First-principles data

We ran r2SCAN+rVV10 on Y₂InBi in Cmcm and found that its elastic stiffness C11 is 101 GPa, its elastic stiffness C12 is 28.1 GPa, its elastic stiffness C13 is 50.8 GPa, its elastic stiffness C22 is 131 GPa, its elastic stiffness C23 is 25.4 GPa and its elastic stiffness C33 is 98.5 GPa.